crystal & space group & system & theory & remark & volume per atom [Å^3/atom] \\
\hline
AlBN2 & P-4m2, no. 115 & - & DFT-PBEsol & - & 8.0 \\
W3MoS3Se5 & P3m1, no. 156 & -2% biaxial strain in the (0001) plane & GFN1-xTB (tight binding) & doubtful: it relaxed to a cell whose proportions differ from the given one's by over 8% & 17.6 \\
In4AuSb5 & I-4, no. 82 & - & PET-MAD-S 1.6 (machine-learned potential) & - & 33.6 \\
ScNi4Ga & Cmmm, no. 65 & - & HSE03 & - & 13.1 \\